1. K$_{2}$NbI$_{2}$Br$_{4}$ [C2/m, monoclinic]: r2SCAN+rVV10 magnitude of the Nb quadrupole coupling constant 79.1 MHz, highest nuclear quadrupole resonance frequency of niobium 13.1 MHz, zz component of the I electric-field-gradient tensor in its principal axis system 24.7 ×10²¹ V/m², quadrupole asymmetry parameter for iodine 0.28, magnitude of the I quadrupole coupling constant 411 MHz, highest nuclear quadrupole resonance frequency of iodine 122 MHz
2. Li$_{3}$TbSc$_{2}$Se$_{6}$ [C2/m, monoclinic]: DFT-r2SCAN average Bader volume per Li atom 4.0 Å3, average Bader volume per Tb atom 16.3 Å3, average Bader volume per Sc atom 10.8 Å3, average Bader volume per Se atom 34.8 Å3
3. ZrZn$_{2}$Sn [P4/mmm, tetragonal]: DFT-r2SCAN R at λ = 450 nm 55 %, R at λ = 550 nm 54 %, R at λ = 633 nm 52 %, R at λ = 650 nm 52 %
4. ScNi$_{9}$Al$_{2}$ [P4/mmm, tetragonal]: DFT-r2SCAN magnitude of the Al quadrupole coupling constant 0.387 MHz, highest nuclear quadrupole resonance frequency of aluminum 0.116 MHz
5. CeAl2Ge2 [P-3m1]: DFT-r2SCAN R at λ = 450 nm 47 %, R at λ = 550 nm 45 %, R at λ = 633 nm 44 %, R at λ = 650 nm 43 %
6. MnFe3S4 [P-43m]: DFT-r2SCAN zz component of the S electric-field-gradient tensor in its principal axis system -1.63 ×10²¹ V/m², quadrupole asymmetry parameter for sulfur 0.15, magnitude of the S quadrupole coupling constant 2.74 MHz, highest nuclear quadrupole resonance frequency of sulfur 1.38 MHz
7. La$_{4}$Sn$_{2}$O [I4/mmm, tetragonal]: DFT-r2SCAN R at λ = 450 nm 41 %, R at λ = 550 nm 42 %, R at λ = 633 nm 41 %, R at λ = 650 nm 42 %
8. CoCrI$_{6}$ [C2/c, monoclinic]: DFT-r2SCAN mean combined spin moment of each Co atom and the polarization it induces 2.17 Bohr magnetons, mean combined spin moment of each Cr atom and the polarization it induces 2.83 Bohr magnetons
9. Rb$_{3}$Ba$_{2}$NpO$_{6}$ [C2/m, monoclinic]: DFT-r2SCAN C$_{46}$ -0.5 GPa
10. YRhPdSn [F$\bar{4}$3m, cubic]: DFT-HSE06 computed bandgap 0.0 eV
11. Na3BaCa2BiSb2 [Amm2]: r2SCAN+rVV10 a-axis hole effective mass 0.24 mₑ, effective mass of holes in the b direction 1.9 mₑ, hole eff. mass (c direction) 2.2 mₑ
12. Sc3Ni3Al [Cmcm]: DFT-r2SCAN nearest-neighbour Ni–Ni distance 2.34 Å, d$_{NN}$(Ni–Al) 2.45 Å, d$_{NN}$(Sc–Ni) 2.61 Å